CsCl-type strontia was studied in DFT (r2SCAN), where its average volume of strontium atoms by Bader partitioning equals 15.2 Å³ and its average volume of oxygen atoms by Bader partitioning equals 14.7 Å³.
Within r2SCAN+U, Fr$_{3}$Mn$_{2}$O$_{8}$ (space group R$\bar{3}$m) is found to have an average volume of francium atoms by Bader partitioning of 37.7 Å³, an average volume of manganese atoms by Bader partitioning of 7.4 Å³ and an average volume of oxygen atoms by Bader partitioning of 17.9 Å³.